At the rev-vdW-DF2 level, NH2* on CsCl-structured RuSi(110), Ru/Si-terminated, precovered with 14.4 Si nm⁻² (A = 0.97 nm²) (remark: the surface itself rearranges) shows a total net Bader charge summed over the adsorbate atoms of -0.75 e, an adsorption-induced work function change of -0.35 eV and a harmonic ν_max of the adsorbate of 3560 cm^-1.

At the rev-vdW-DF2 level, Rh(CH2CHCH2)3(ads) on NH-precovered Rh(111) with a NH areal density of 3.8 × 10^14 cm⁻² (A = 1.57 nm²) shows a total net Bader charge summed over the adsorbate atoms of -0.05 e and an adsorption-induced work function change of -0.57 eV.

At the rev-vdW-DF2 level, CH3C(CH)N adsorbed on the NiSi (010) facet terminated by nickel and silicon (b axis shortest, c axis longest) shows a total net Bader charge summed over the adsorbate atoms of -2.03 e, a work function shift on adsorption at 1 adsorbate per 1.16 nm² of -0.45 eV and a harmonic ν_max of the adsorbate of 3042 cm^-1.

At the rev-vdW-DF2 level, atomic Si adsorbed on Si-terminated tetragonal WSi2(112) precovered with 16.9 Si per nm² (A = 1.24 nm²) (remark: the surface itself rearranges; the layer rearranges into a lower form than its reference; the layer has a lower arrangement that the search missed) shows a total net Bader charge summed over the adsorbate atoms of 0.18 e, an adsorption-induced work function change of 0.09 eV and a harmonic ν_max of the adsorbate of 284 cm^-1.